Calculated properties

Calculations on oxygen vacancy (V_O) close to the interface between amorphous HfO2 and amorphous SiO2 (model 2) (1.0 Å into the amorphous HfO2 from interface 1, total charge 0, reaction: the O vacancy + H2 → 2 H on its cations) with r2SCAN+rVV10 (remark: one path at one site in one model; the H2 is bound to the site; the start is hardly a minimum; not checked against measurements) yield an initial-state energy on the reaction path, measured from the bare neutral site and isolated H2 of 0.40 eV.